Simulation summary

Ba3HfTi2O9 in #164 by r²SCAN => mean electron mass 0.82 m_e